Computed values

At the DFT-PBEsol level, Cs2HgS2 (space group C2/m, no. 12) shows a ΔEf of -0.86 eV per atom. At the DFT-HSE06 level, Al3GaP4S12Se4 (space group P1, no. 1) shows a theoretical E_gap of 3.10 eV. At the B3LYP level, CaOF (space group C2/m) (+2.4% biaxial strain in the (001) plane) shows a theoretical lowest direct band-gap energy E_dir of 6.510 eV. At the PBEsol+D3(BJ) level, wurtzite cadmium selenide shows a theoretical lowest direct band-gap energy E_dir of 0.793 eV. In the lab, it shows a band gap of 1.74 eV (hexagonal). According to PET-OMat-S (machine-learned potential), Ta3Fe2Au (space group P4/mmm) has a single-crystal elastic constant C44 of 81.96 GPa, a ν_VRH of 0.355, a vL (polycrystal) of 4.374 km/s, a transverse wave speed cT in a polycrystalline solid of 2.072 km/s and a θD^el of 279.2 K. According to DFT-PBEsol, V3Mn4Si (space group Pmmm, no. 47) has a net magnetic moment μ of 0.09 Bohr magnetons per atom. At the MACE-MPA-0 (machine-learned potential) level, InGaP2 (space group P3m1, no. 156) (+3% isotropic strain within the (0001) plane) shows a strain-induced change in total energy of 17.78 meV atom⁻¹ and an average in-plane stress (σxx + σyy)/2 (tensile > 0) of 3.795 GPa. At the DFT-r2SCAN level, MoRu5 (space group Cmmm, no. 65) shows a volume of 13.9 Å³/atom.